O-vacancy defect near the interface of an amorphous La2O3 film on amorphous HfO2, 0.4 Å into the amorphous La2O3 from interface 2, at a site bonded to 1 Hf + 3 La | HISS (remark: one site in one model; the glass itself may hold the carrier; the same calculation in HSE06 missed its lab check) | trap energy E_T − E_V for the +1/0 transition, with respect to the a-La2O3 valence band 4.36 eV
hydrogen interstitial close to the amorphous La2O3/amorphous SiO2 interface, 1.6 Å into the amorphous La2O3 from interface 1, bonded to 1 La + 1 O at charge +1, bonded to 3 La at charge -1 | HSE06 (remark: one site in one model; one charge is only metastable; the H stays a proton, with its electrons on the stack's own atoms; its depth differs with its charge; this method missed its lab check) | trap energy E_T − E_V for the +1/0 transition, with respect to the a-La2O3 valence band 4.92 eV | E_CBM(a-La2O3) − ε(+1/0) -0.20 eV | trap energy E_T − E_V for the +1/0 transition, with respect to the a-SiO2 valence band 7.00 eV | E_CBM(a-SiO2) − ε(+1/0) 0.47 eV